| Crystal | Method | Shortest distance across [Å] | Interface dipole [eV] |
|---|---|---|---|
| Cmcm NiB(010) on P42/mnm GeO2(100) | r2SCAN+rVV10 | 1.38 | -0.60 |
| Al2O3(100) (C2/m) covered by Ti(0001) (P63/mmc) | r2SCAN+rVV10 | 2.08 | 1.92 |